Calculated properties

[DFT-r2SCAN] Sc3ZnN in #221: near-Fermi-level density of states (DOS, window half-width ≈ 0.4 eV) = 0.683 states/eV per atom
[GAM] Pt5Ru in #65: near-Fermi-level density of states (DOS, window half-width ≈ 0.4 eV) = 1.620 states/eV per atom
[DFT-PBEsol] YCu3As2 in P-3m1: near-Fermi-level density of states (DOS, window half-width ≈ 0.4 eV) = 0.125 states/eV per atom
[DFT-PBEsol] BaSrNi2S6 in #164, 2 + 2 superlattice (remark: doubtful: the average over energy may be far from the value at the Fermi level itself, and can even change the other way): near-Fermi-level density of states (DOS, window half-width ≈ 0.4 eV) = 0.538 states/eV per atom
[LAK] titanium monoboride in #62: near-Fermi-level density of states (DOS, window half-width ≈ 0.4 eV) = 0.463 states/eV per atom
[BEEF-vdW] Ta3Ag in #123: near-Fermi-level density of states (DOS, window half-width ≈ 0.4 eV) = 0.909 states/eV per atom
[DFT-PBEsol] YGaGe in #10, 1 + 1 superlattice: near-Fermi-level density of states (DOS, window half-width ≈ 0.4 eV) = 0.385 states/eV per atom
[DFT-PBEsol] DyCuOSe in #129: near-Fermi-level density of states (DOS, window half-width ≈ 0.4 eV) = 1.592 states/eV per atom, spin polarization ratio near the Fermi energy = -93.44 %, max. atomic spin moment m_s = 4.754 μ_B
[r²SCAN+SOC] Sc4Ru2LiCu in #123, 1 + 1 superlattice: near-Fermi-level density of states (DOS, window half-width ≈ 0.4 eV) = 0.570 states/eV per atom
[DFT-r2SCAN] Hf2CrCd in #123: near-Fermi-level density of states (DOS, window half-width ≈ 0.4 eV) = 0.883 states/eV per atom
[SCAN] nickel monoboride in #63: near-Fermi-level density of states (DOS, window half-width ≈ 0.4 eV) = 0.292 states/eV per atom
[rSCAN] W4Ir2PtAg in #25: near-Fermi-level density of states (DOS, window half-width ≈ 0.4 eV) = 0.515 states/eV per atom